## triclinic LiS₈ in P-1, at a pressure of 4.5 GPa
HSE06+D3(BJ) results
theoretical band gap: 0.00 eV